Calculations on GeClBr (C2/m, monoclinic) with GLLB-SC yield an electron effective mass m* of 0.53 m_e.